Simulation summary

titanium dioxide(B) in C2/m, under +2.25% shear between [001] and [010] | PBEsol | energy relative to the unstrained cell: 1.094 meV/atom | shear stress: 1.313 GPa
SrCu₂O₂ in I4₁/amd, +3% (100) biaxial strain | MACE-MPA-0+D3(BJ) (machine-learned potential) | energy relative to the unstrained cell: 13.17 meV/atom | mean in-plane stress, positive in tension: 4.507 GPa
BaSrTi₂O₆ (BST50) in P4mm, +0.8% (001) biaxial strain | r2SCAN | energy relative to the unstrained cell: 1.481 meV/atom | mean in-plane stress, positive in tension: 2.580 GPa
Hg₃WN₄ in I4̄2m, -2% axial strain in the [001] direction | MACE-MPA-0 (machine-learned potential) | energy relative to the unstrained cell: 1.022 meV/atom | uniaxial stress, positive in tension: -0.993 GPa
In5GaSe6 in Cm, +2% biaxial strain in the (001) plane | rev-vdW-DF2 | energy relative to the unstrained cell: 5.053 meV/atom | mean in-plane stress, positive in tension: 1.378 GPa
MoSe₂ (molybdenum diselenide) in C2/m, (100) biaxial strain, ε_∥ = +2.25%, ε_⊥ = 0 | vdW-DF2 | energy relative to the unstrained cell: 11.46 meV/atom | mean in-plane stress, positive in tension: 3.421 GPa
RhGa in P213, +2% biaxial strain in the (001) plane | optPBE-vdW | energy relative to the unstrained cell: 7.897 meV/atom | mean in-plane stress, positive in tension: 4.396 GPa
CoAg in R3̄m, (0001) biaxial strain, ε_∥ = +1.6%, ε_⊥ = 0 | PBEsol | energy relative to the unstrained cell: 8.293 meV/atom | mean in-plane stress, positive in tension: 5.877 GPa
Ge₃Sn₈C in P3m1, -1.5% (0001) biaxial strain | GFN1-xTB (tight binding) | energy relative to the unstrained cell: 3.476 meV/atom | mean in-plane stress, positive in tension: -1.393 GPa
Sn (tin) in Cmcm, +1.5% (001) biaxial strain | HSE06 | energy relative to the unstrained cell: 4.610 meV/atom | mean in-plane stress, positive in tension: 1.271 GPa
CrMoPt₂Ni₁₂ in Cmmm, under +4.5% shear between [001] and [010] | MACE-MPA-0 (machine-learned potential) | energy relative to the unstrained cell: 4.345 meV/atom | shear stress: 2.562 GPa
ScHf2VC4 in P2/m, -1.5% biaxial strain in the (010) plane | SevenNet-0 (machine-learned potential) | energy relative to the unstrained cell: 6.819 meV/atom | mean in-plane stress, positive in tension: -6.293 GPa
Ta₆Al₇ in R3̄m, -2% axial strain in the [112̄0] direction | EAM (force field) | energy relative to the unstrained cell: 2.160 meV/atom | uniaxial stress, positive in tension: -1.983 GPa
Zr₃Co₂Ga₃ in P6̄2m, under +6.75% shear between [11̄00] and [0001] | CHGNet 0.3.0 (machine-learned potential) | energy relative to the unstrained cell: 4.147 meV/atom | shear stress: 1.256 GPa
Ta₂PdS₆ in C2/m, (100) biaxial strain, ε_∥ = +3%, ε_⊥ = 0 | r2SCAN+D3(BJ) | energy relative to the unstrained cell: 19.38 meV/atom | mean in-plane stress, positive in tension: 5.131 GPa
ScSb₃Se₄Te₂ in Cm, uniaxial [010] strain of -3%, laterally clamped | rev-vdW-DF2 | energy relative to the unstrained cell: 7.082 meV/atom | uniaxial stress, positive in tension: -2.681 GPa
HfWO₄ in P4/nmm, +2% (001) biaxial strain | PET-OMat-S (machine-learned potential) | energy relative to the unstrained cell: 14.97 meV/atom | mean in-plane stress, positive in tension: 10.74 GPa
Co₇Al in Fm3̄m, +0.75% (001) biaxial strain | PBEsol | energy relative to the unstrained cell: 0.802 meV/atom | mean in-plane stress, positive in tension: 1.572 GPa
SrPd₄O₈ in R3̄m, -1.5% (0001) biaxial strain | PET-MAD-S 1.6 (machine-learned potential) | energy relative to the unstrained cell: 5.544 meV/atom | mean in-plane stress, positive in tension: -4.108 GPa
MgHgS₂ in Cm, +2% (001) biaxial strain | r2SCAN | energy relative to the unstrained cell: 3.765 meV/atom | mean in-plane stress, positive in tension: 1.260 GPa
Ag₃NO₃Se in R3c, +1.5% axial strain in the [11̄00] direction | PBEsol | energy relative to the unstrained cell: 0.241 meV/atom | uniaxial stress, positive in tension: 0.356 GPa
rhombohedral BiAlO3 in R3c, -1.2% uniaxial strain along [11-20] | PET-MAD-S 1.6 (machine-learned potential) | energy relative to the unstrained cell: 1.266 meV/atom | uniaxial stress, positive in tension: -2.916 GPa
CuGaSi₂O₆ in R3, +2% (0001) biaxial strain | BLYP | energy relative to the unstrained cell: 10.29 meV/atom | mean in-plane stress, positive in tension: 8.213 GPa
MnGe in P213, -1% biaxial strain in the (111) plane | r2SCAN (remark: doubtful) | energy relative to the unstrained cell: 1.751 meV/atom | mean in-plane stress, positive in tension: -2.039 GPa
ZrAs₂O₆F₂ in P3̄m1, -1.2% axial strain in the [0001] direction | SevenNet-0+D3(BJ) (machine-learned potential) | energy relative to the unstrained cell: 0.126 meV/atom | uniaxial stress, positive in tension: -0.219 GPa
Ni2CuSe6 in C2/m, +2% uniaxial strain along [010] | PBEsol (remark: doubtful: the k-mesh, or the interpolation on it, may be too coarse) | energy relative to the unstrained cell: 2.308 meV/atom | uniaxial stress, positive in tension: 2.162 GPa
InGa₂AlAs₄ in Pm, +1.5% axial strain in the [100] direction | PBEsol | energy relative to the unstrained cell: 1.555 meV/atom | uniaxial stress, positive in tension: 1.420 GPa
Ba₂Au₂Zn in C2/m, +1.6% (001) biaxial strain | PET-OMAD-S (machine-learned potential) | energy relative to the unstrained cell: 2.482 meV/atom | mean in-plane stress, positive in tension: 0.835 GPa
magnesium metasilicate post-perovskite in Cmcm, uniaxial [100] strain of +2.4%, laterally clamped | r2SCAN | energy relative to the unstrained cell: 8.312 meV/atom | uniaxial stress, positive in tension: 13.93 GPa
CdGa₄Sb₄Se in R3m, -1.6% (0001) biaxial strain | r2SCAN | energy relative to the unstrained cell: 5.902 meV/atom | mean in-plane stress, positive in tension: -1.997 GPa
Mo8Cr in I4/mmm, +2% biaxial strain in the (001) plane | r2SCAN+rVV10 (remark: doubtful) | energy relative to the unstrained cell: 20.63 meV/atom
W₂CoAl₃ in R3̄m, +1.5% (0001) biaxial strain | EAM (force field) (remark: doubtful: it relaxed to a cell whose proportions differ from the given one's by over 8%) | energy relative to the unstrained cell: 5.443 meV/atom | mean in-plane stress, positive in tension: 3.742 GPa